Q: What does DFT (r2SCAN) give for Rh2CoAl3 (space group Cmmm)?
A: The volume is 12.6 Å³/atom.